Computed values

Compound & Symmetry & Method & Result \\
\hline
PdNi3Zr2HfAs4 & Pm, monoclinic & HSE06 hybrid DFT & theoretical E_gap with SO coupling 0.00 eV \\
InPt2Ba6 & C2/m, monoclinic & r2SCAN meta-GGA & theoretical E_gap with SO coupling 0.00 eV \\
RbN2H6Te & C2/c, monoclinic & r2SCAN+rVV10 & theoretical E_gap with SO coupling 0.00 eV \\
Ag7SbSe6 & R3 & r2SCAN meta-GGA & theoretical E_gap with SO coupling 0.00 eV \\
SnLa2Se & I4_1/amd, tetragonal & HSE06 hybrid DFT & theoretical E_gap with SO coupling 0.00 eV \\
Au6CuSb & P4/mmm, tetragonal & HSE06 hybrid DFT & theoretical E_gap with SO coupling 0.00 eV \\
Pt2MgSc2 & P4/mbm, tetragonal & r2SCAN meta-GGA & theoretical E_gap with SO coupling 0.00 eV \\
NiMg7O8 & P4/mmm, tetragonal & GW (G0W0@r2SCAN) & theoretical E_gap with SO coupling 5.00 eV; quasiparticle weight at the valence band maximum 0.69; Z_CBM 0.67 \\
Rh3GaNa4S8 & R-3m, rhombohedral & HSE06 hybrid DFT & theoretical E_gap with SO coupling 2.13 eV \\
Tl3HSe2O8 & C2/m & HSE06 hybrid DFT & theoretical E_gap with SO coupling 4.79 eV; theoretical minimum direct band gap with spin-orbit coupling 4.79 eV \\
Cu2TaF8 & P-3m1 & r2SCAN+U & theoretical E_gap with SO coupling 0.00 eV \\
IrMn3Zr2 & R-3m, rhombohedral & r2SCAN meta-GGA & theoretical E_gap with SO coupling 0.00 eV \\